Simulation summary

Fr$_2$LiCmBr$_6$ (#225) by HSE06 -> calculated least direct gap 5.27 eV, calculated band gap with spin-orbit coupling 4.95 eV
LaYPdAg (#216) by r²SCAN -> electrons per atom (filled shells, Pd 4d) 9.3, band centre from the Fermi level (filled shells, Pd 4d) -3.16 eV, electrons per atom (filled shells, Ag 4d) 9.7, band centre from the Fermi level (filled shells, Ag 4d) -5.36 eV
ZnAl$_{14}$Si (#38) by r²SCAN -> states at the Fermi level 0.37 per eV per atom
RbKZnH$_4$ (#63) by r²SCAN -> mean Bader basin volume (Rb) 29.1 Å³, mean Bader basin volume (K) 23.4 Å³, mean Bader basin volume (Zn) 18.6 Å³, mean Bader basin volume (H) 14.2 Å³
AgBr$_2$Cl (#8) by r²SCAN+rVV10 -> mean Bader basin volume (Ag) 19.1 Å³, mean Bader basin volume (Br) 30.6 Å³, mean Bader basin volume (Cl) 25.4 Å³
IrPTe (#198) by r²SCAN -> formation energy -0.58 eV per atom
Rb$_4$Ac$_3$InO$_8$ (#166) by r²SCAN -> electron density of states mass 0.34 m_e, effective density of conduction states at 300 K 5e+18 per cm³, distance to the next conduction band 1.45 eV, hole mass 1.6 m_e, hole density of states mass 2.6 m_e, effective density of valence states at 300 K 1e+20 per cm³
Sc$_2$AuAl$_3$ (#25) by r²SCAN -> colour CIELAB (L*) 76, colour CIELAB (a*) 1, colour CIELAB (b*) 3, colour CIELAB (C*) 3
Hg3ZrSe2Cl6 (P21/c) by r²SCAN+rVV10 -> elastic constant (C11) 35.7 GPa, elastic constant (C12) 20.4 GPa, elastic constant (C13) 16.2 GPa, elastic constant (C22) 36.4 GPa, elastic constant (C23) 17.6 GPa, elastic constant (C33) 45.3 GPa
cubic Laves phase GdIr$_2$ by r²SCAN -> log moment slope with log volume 0.10, hydrostatic bulk modulus 208 GPa
NaLi$_8$NSe$_3$ (#221) by r²SCAN -> field gradient Vzz (Se) -3.60 ×10²¹ V/m², field gradient's asymmetry (Se) 0.00
MgIn$_2$Se$_4$ (#166) by r²SCAN+rVV10 -> electron mass (in the ab plane) 0.14 m_e, electron mass (along c) 0.16 m_e